Formula; Symmetry; Functional; Photon-energy span of the hyperbolic band [eV]; Chroma C*; L*; CIE a*; Color coordinate b*; Lowest plasma energy Ep over electric-field directions [eV]
Fe8Ir; I4/mmm; r2SCAN; 0.00; 3; 78; 0.00; 3; 5.14
La3BiTe2; P-3m1; r2SCAN; 0.00; 5; 59; 2; -4; 3.31
Y3Ge3Si2; P-62m; r2SCAN; 0.00; 2; 79.1; 0.00; -2; 3.53
Sc4GeTe3; Cmmm; r2SCAN; 0.00; 6; 66; 3; 5; 3.04
Tb6Ni2Hg; Immm; r2SCAN; 0.00; 5; 79; 4; 4; 1.51
Hf2CuAl3; R-3m; r2SCAN; 0.00; 2; 76; -1; -1; 3.72
Hf2AlC MAX phase; P63/mmc; r2SCAN; 0.00; 5; 71; 3; 4; 2.39
Mn4Al11; P-1; r2SCAN; 0.00; 1; 77; 1; 0.0; 1.90